According to r2SCAN meta-GGA, Ba2ZrSeS3 (space group No. 71) has an electronic permittivity of 6.72.
At the r2SCAN meta-GGA level, AlVO4 (space group Fd-3m) shows an electronic permittivity of 4.02, a lowest optical vibration of 153 cm⁻¹, a highest vibration at Γ, with the longitudinal shift of 1049 cm⁻¹ and a width of negative permittivity between 770 and 1250 cm⁻¹ of 205 cm⁻¹.